Computed values

[DFT (r2SCAN)] Eu1 S4 Sn1 Sr2 [Cmmm]: formation energy = -1.9 eV/atom
[r²SCAN+rVV10] Pa3 Sb5 Ta1 [P63/mcm]: largest atomic moment = 0.91 μB, magnetisation = 0.18 T, size of the spin polarisation at Fermi level = 6 %, lead of parallel spins over the best other order = 6 meV per magnetic atom
[r²SCAN+U] Cr3 Mo1 O8 [C2/m]: magnetic moment = 0.7 μB/atom
[r²SCAN+rVV10] LaZrAs [I4/mmm]: density = 6.84 g/cm³, energy above competing phases = 75 meV/atom, states at Fermi level = 0.57 per eV per atom